Computed values

Compound & Case & Functional & Remark & Outgoing kinetic energy of the scattered helium projectile [eV] & Ratio of outgoing to incoming kinetic energy for scattered helium [%] & off-normal exit angle of the reflected He projectile [°] & Deflection angle of the reflected He from its incoming direction [°] \\
\hline
pristine W(100) & one impact of a neutral 8 eV He atom, incident along the normal, on a line that passes 1.63 Å from W at the top and 1.06 Å from W 1.5 Å below the top, slab at 0 K & r2SCAN molecular dynamics & not checked against measurements; one trajectory, not a mean & 6.96 & 87.0 & 15 & 165 \\